First-principles data

crystal  space group  system  method  remark  result  measured
cubic Hf3N4  I-43d  -  HSE  -  mean electron effective mass 0.37 m_e  -
C5H8O3S2  P21/c  -  r²SCAN+D3(BJ)  -  mean electron effective mass 2.32 m_e  -
Zn5CdS6  R3  +1.5% uniaxial strain along [11-20]  r²SCAN  -  mean electron effective mass 0.19 m_e  -
CdCaOS  P6_3mc  on the lattice of CaZnOS  GGA-PBEsol  -  bulk modulus 118 GPa  -
ScInAl2N4  P3m1  -  GGA-PBEsol  -  static dielectric constant 11.0  -
IrCu3Al4  P4/mmm  -  GGA-PBEsol  -  density of states within about 0.2 eV of the Fermi level 0.341 states/eV per atom  -
YCuS2  P-4m2  -  MGGAC  -  theoretical band gap 1.81 eV  -
SrMg2Ir4Si4  I-42m  at 7.5 GPa  LDA  -  density of states within about 0.4 eV of the Fermi level 0.373 states/eV per atom  -
TiCr2  Fd-3m  at 16 GPa  r²SCAN  -  density of states within about 0.2 eV of the Fermi level 0.479 states/eV per atom  -
InRhRuTi  F-43m  -  GGA-PBEsol  -  bulk modulus 210 GPa  -
RhCdSi2  P4/nmm  -  r²SCAN  -  volume 16.0 Å³/atom  -
Zn2CdS3  Cmc21  -  LAK  -  mean electron effective mass 0.21 m_e  -
Cu2Nb  I4/mmm  on the lattice of MoCu2  MS2  -  density of states within about 0.2 eV of the Fermi level 0.616 states/eV per atom; mean Fermi velocity 6.265 10⁵ m/s  -
C5H8NO3PS  P2_1/c  at 1.5 GPa  rVV10  -  theoretical band gap 2.34 eV  -
cubic perovskite potassium niobate  -  at 4 GPa  r²SCAN  doubtful  hole mass (harmonic mean over directions) 1.448 m_e  -
Zr3SSe2Te3  P3m1  -  BEEF-vdW  -  density of states within about 0.2 eV of the Fermi level 0.231 states/eV per atom  -
Cs2SiH6  Fm-3m  +1% uniaxial strain along [001]  r²SCAN  -  mean electron effective mass 0.44 m_e  -
carbon dioxide (CO2)  P4_2/mnm  -  HSE06+D3  -  bulk modulus 6 GPa  CO2 (I, Pa-3): bulk modulus = 6.1 GPa
AuRu3Hf8  P4/mmm  -  HSE  -  volume 19.1 Å³/atom  -
Tl4CdHgSi2Se8  P-42m  on the lattice of Tl4CdHgSi2Te8  MVS  doubtful  extinction coefficient at 589 nm 0.177  -
AlV3  P4/mmm  -  LDA  doubtful: it includes the strain energy of another functional's geometry  energy relative to the P63/mmc structure -64.96 meV/atom  -
Zr3HfSi8  P-1  -  GGA-PBEsol  -  formation energy -0.74 eV/atom  -
GaScYN3  Imm2  -  AM05  -  theoretical band gap 0.84 eV  -
Mg2Hg2S3Se  Cmm2  -  B1WC  -  volume 24.5 Å³/atom  -